r2SCAN gives hydrogen interstitial (H_i) in a-In-Sn-Zn-O with In:Sn:Zn = 1:1:1 (charge state +1, hydroxyl group, O–Zn bonds 1.95 and 2.14 Å, O–In bond 2.12 Å, nearest H···O contact 1.57 Å) (remark: a learned potential made the glass; this method's wavenumbers just missed their lab check) a harmonic ν(O-H) of 2731 cm⁻¹, an O–H bond length of 1.015 angstrom and a Bader charge of the hydrogen atom of 0.63 e.